| compound | case | method | remark | result |
|---|---|---|---|---|
| ZrSSe-on-PtSe2 bilayer, AbC BcA stacked, with the ZrSSe layer ordered S-Zr-Se upward | bottom-up stacking notation, uppercase anions, strained into a commensurate 1×1 cell | HSE06 on r2SCAN+rVV10 geometries | not checked against measurements | computed band-gap energy 1.2 eV |
| bilayer of BiTeCl (Te-Bi-Cl from the bottom) on BiTeCl (Cl-Bi-Te from the bottom) in AcB CaB stacking | site letters run upward through the stack, cations lowercase and anions uppercase | optB86b-vdW | not checked against measurements | computed band-gap energy 1.3 eV |
| anatase polymorph of TiO2 with 1 Pb and 2 Ta incorporated substitutionally at Ti sites for every 16 formula units | lowest-energy configuration found, zero stress, space group P1 | HSE06 on r2SCAN+rVV10 geometries | not checked against measurements | computed band-gap energy 2.2 eV |
| vacancy-compensated Sc-doped Pca2₁ Hf0.5Zr0.5O2, Sc on 12.5% of cation sites and vacancies on 3.12% of O sites | (001)-oriented film at +2% epitaxial strain, biaxial, one Hf14Zr14Sc4O62 special quasirandom structure, uniform switching through the Pbcm phase, oxygen ions passing through the cation planes | HSE06 on r2SCAN+rVV10 geometries | - | computed band-gap energy (at the transition state) 4.7 eV |